Calculated properties

Calculations on LuScNiGa (space group I4/mmm) with DFT (LDA) (remark: doubtful: it includes the strain energy of another functional's geometry) yield an E_mix (ref. Sc2NiGa and Lu2NiGa, both P4/mmm) of 12.67 meV per atom.